Ti2Ta4Nb5 intermetallic [P-1] was studied in r²SCAN, where its reflectivity (450 nm) equals 50 %, its reflectivity (550 nm) equals 47 %, its reflectivity (633 nm) equals 55 % and its reflectivity (650 nm) equals 59 %.
Within r²SCAN, TiNi2Ga2 intermetallic [Pmmn] is found to have a reflectivity (450 nm) of 53 %, a reflectivity (550 nm) of 50 %, a reflectivity (633 nm) of 49 % and a reflectivity (650 nm) of 51 %.
LaAu5 intermetallic [P6/mmm] was studied in r²SCAN, where its reflectivity (450 nm) equals 45 %, its reflectivity (550 nm) equals 49 %, its reflectivity (633 nm) equals 58 % and its reflectivity (650 nm) equals 59 %.
Within r²SCAN, Y3RuB7 [Cmcm] is found to have a reflectivity (450 nm) of 41 %, a reflectivity (550 nm) of 41 %, a reflectivity (633 nm) of 41 % and a reflectivity (650 nm) of 41 %.
Within r²SCAN, RhIr5 intermetallic [P4/mmm] is found to have a reflectivity (450 nm) of 76 %, a reflectivity (550 nm) of 75 %, a reflectivity (633 nm) of 75 % and a reflectivity (650 nm) of 76 %.
Within r2SCAN+rVV10, lanthanum iridium platinum telluride (La8IrPt3Te4) [R-3m] is found to have a reflectivity (450 nm) of 37 %, a reflectivity (550 nm) of 28 %, a reflectivity (633 nm) of 21 % and a reflectivity (650 nm) of 21 %.
CeCuGa3 [I4mm] was studied in r²SCAN, where its reflectivity (450 nm) equals 55 %, its reflectivity (550 nm) equals 56 %, its reflectivity (633 nm) equals 58 % and its reflectivity (650 nm) equals 58 %.
ZrTaMn2 intermetallic [P4/mmm] was studied in r²SCAN, where its reflectivity (450 nm) equals 56 %, its reflectivity (550 nm) equals 56 %, its reflectivity (633 nm) equals 54 % and its reflectivity (650 nm) equals 53 %.
Mg2Sn3 intermetallic [Imma] was studied in r²SCAN, where its reflectivity (450 nm) equals 54 %, its reflectivity (550 nm) equals 87 %, its reflectivity (633 nm) equals 91 % and its reflectivity (650 nm) equals 91 %.
barium palladium arsenide (BaPdAs) [I4_1md] was studied in r2SCAN+rVV10, where its reflectivity (450 nm) equals 31 %, its reflectivity (550 nm) equals 40 %, its reflectivity (633 nm) equals 40 % and its reflectivity (650 nm) equals 39 %.
SrPt4Ga2 intermetallic [P4_2/mnm] was studied in r²SCAN, where its reflectivity (450 nm) equals 53 %, its reflectivity (550 nm) equals 55 %, its reflectivity (633 nm) equals 53 % and its reflectivity (650 nm) equals 53 %.
Within r²SCAN, PrZn3 intermetallic [Pnma] is found to have a reflectivity (450 nm) of 55 %, a reflectivity (550 nm) of 54 %, a reflectivity (633 nm) of 56 % and a reflectivity (650 nm) of 56 %.